## (110)-oriented Ba$_{4}$ZnO surface [Cmcm]
DFT (r2SCAN) results
work function: 2.4 eV

## Ca$_{2}$Pd$_{2}$Bi [Fdd2]
DFT (r2SCAN) results
crystallographic density D$_{x}$: 6.97 g/cm³
energy relative to competing phases: 108 meV/atom
cohesive energy E$_{c}$: 3.66 eV per atom
N(E$_{F}$): 0.63 per eV per atom

## Sc$_{2}$Te [Pnma]
DFT (r2SCAN) results
ΔH$_{f}$: -0.9 eV per atom

## (20$\bar{2}$5)-oriented Ta$_{4}$V$_{9}$ surface [R$\bar{3}$m]
DFT (r2SCAN) results
surface energy γ: 2.7 J/m^2